hexagonal VN (vanadium nitride) (P63/mmc, #194) was studied in GGA-PBEsol, where its density of states within about 0.2 eV of the Fermi level equals 0.388 states/eV per atom, its mean Fermi velocity equals 2.789 10⁵ m/s and its energy relative to the rocksalt structure equals -100.4 meV/atom.
monoclinic Ta2O5 (tantalum oxide) (Cm, #8) (+2.25% shear deformation between [001] and [010]) was studied in LAK, where its mean electron mass equals 2.71 m_e.
rhombohedral ScInAl2O6 (scandium indium aluminum oxide) (R32, #155) (R32 site ordering, fraction of unlike pairs = 100%) was studied in GGA-PBEsol, where its volume equals 10 Å³/atom.
Within GGA-PBE, CuAu-I ordered InGaAs2 (P-4m2, #115) ((001)-plane biaxial strain: +0.75%) is found to have a volume of 27 Å³/atom.
Within GGA-PBE, rhombohedral SnSi7C8 (R3m, #160) is found to have a calculated band gap of 0.2 eV.
Within DFT-LDA, tetragonal BaSnO2 (barium tin oxide) (P4mm, #99) is found to have a mean electron mass of 0.34 m_e.
Within GGA-PBE, LaYSc2O6 (Pm) (at 1.5 GPa) is found to have a lattice constant a of 6.111 Å, a lattice constant b of 3.631 Å, a lattice constant c of 6.189 Å, a density of 5.016 g/cm³, a mean distance to the nearest neighbour of 2.126 Å and a shortest distance from Sc to its first shell of neighbours of 1.947 Å.
Within GGA-PBEsol, tetragonal BaPbZr2O6 (barium lead zirconium oxide) (P4/mmm, #123) (remark: doubtful) is found to have a hole mass (harmonic mean over directions) of 1.504 m_e.